According to r²SCAN, rhombohedral ordered Sr0.8Ca0.2O in R-3m, rhombohedral has a r2SCAN electronic dielectric constant of 3.53.
According to r²SCAN, tetragonal ordered Mg0.5Hg0.5SiAs2 in I-4, tetragonal has a r2SCAN electronic dielectric constant of 11.53.